{"formula": "Sc6Pd5Sb", "sg": "Cmmm", "xc": "r2SCAN", "resistivity times mean free path along worst axis [×10⁻¹⁶ Ω m²]": 25.9}
{"formula": "CoTi2S4", "sg": "C2/m", "xc": "r2SCAN", "mean Bader basin volume (Co) [Å³]": 10.3, "mean Bader basin volume (Ti) [Å³]": 9.0, "mean Bader basin volume (S) [Å³]": 21.5}
{"formula": "tetragonal Zn2Pd2Mg", "sg": "P4/mbm, no. 127", "xc": "r2SCAN", "formation energy [eV per atom]": -0.48}
{"formula": "hexagonal Tl3CO3F", "sg": "P6_3/m, no. 176", "xc": "r2SCAN", "r2SCAN gap without the coupling [eV]": 2.94}
{"formula": "monoclinic C9H15NO8", "sg": "P2_1, no. 4", "xc": "r²SCAN+rVV10", "distance to the next valence band [eV]": 0.00}
{"formula": "orthorhombic CoYB2", "sg": "Pnma, no. 62", "xc": "r²SCAN shifted to the HSE06 gap", "theoretical onset above band gap [eV]": 0.69, "onset of direct absorption at 10 per μm [eV]": 1.15, "direct absorption at 589 nm [per μm]": 71, "efficiency of an ideal solar cell 0.5 μm thick by direct absorption [%]": 2.2}
{"formula": "monoclinic SiP2O7", "sg": "P21/c", "xc": "r2SCAN", "mean Bader basin volume (Si) [Å³]": 2.4, "mean Bader basin volume (P) [Å³]": 2.7, "mean Bader basin volume (O) [Å³]": 14.5}
{"formula": "orthorhombic RbHgO3C3N3", "sg": "Pnma, no. 62", "xc": "r²SCAN with spin–orbit coupling", "valence spin splitting [meV]": 0.00, "valence spin splitting coefficient α [eV Å]": 0.00, "conduction spin splitting [meV]": 0.00, "conduction spin splitting coefficient α [eV Å]": 0.00}
{"formula": "triclinic NpCuSrO5", "sg": "P-1, no. 2", "xc": "r²SCAN shifted to the HSE06 gap", "onset of direct absorption at 1 per μm [eV]": 2.91, "theoretical onset above band gap [eV]": 0.17, "onset of direct absorption at 10 per μm [eV]": 4.23, "direct absorption at 589 nm [per μm]": 0.00, "efficiency of an ideal solar cell 0.5 μm thick by direct absorption [%]": 5.0}
{"formula": "C8H4N8", "sg": "P21", "xc": "r²SCAN+rVV10", "shear modulus [GPa]": 6.2, "Young's modulus [GPa]": 16.2, "Poisson ratio": 0.30, "density [g/cm³]": 1.65, "hydrostatic bulk modulus [GPa]": 12.6, "universal anisotropy index": 4.4}
{"formula": "monoclinic CrBi2Tl3Se6", "sg": "C2/m, no. 12", "xc": "r²SCAN+rVV10", "formation energy [eV per atom]": -0.55}
{"formula": "rhombohedral Cr2MnZnO6", "sg": "R3, no. 146", "xc": "r²SCAN+U shifted to the HSE06 gap", "onset of direct absorption at 1 per μm [eV]": 2.91, "theoretical onset above band gap [eV]": 0.12, "onset of direct absorption at 10 per μm [eV]": 2.97, "direct absorption at 589 nm [per μm]": 0.00, "efficiency of an ideal solar cell 0.5 μm thick by direct absorption [%]": 5.4}
{"formula": "monoclinic V3O11P2", "sg": "P2_1/c, no. 14", "xc": "r²SCAN+U", "other spins edge below the valence band top [eV]": 1.28, "other spins edge above the conduction band bottom [eV]": 0.86}
{"formula": "orthorhombic Zn3AuNi2ZrHf2", "sg": "Amm2, no. 38", "xc": "r2SCAN", "plasma frequency [eV]": 3.56, "rms Fermi velocity [×10⁵ m/s]": 3.73, "resistivity times mean free path [×10⁻¹⁶ Ω m²]": 15.7, "lowest plasma frequency [eV]": 2.30, "highest plasma frequency [eV]": 5.11, "resistivity times mean free path along best axis [×10⁻¹⁶ Ω m²]": 8.31}
{"formula": "cubic ZnMgLaCa", "sg": "F-43m, no. 216", "xc": "r2SCAN", "states at the Fermi level [per eV per atom]": 0.88}
{"formula": "monoclinic V12BaS16", "sg": "Cm, no. 8", "xc": "r2SCAN", "mean Bader basin volume (Ba) [Å³]": 29.0, "mean Bader basin volume (V) [Å³]": 9.8, "mean Bader basin volume (S) [Å³]": 23.0}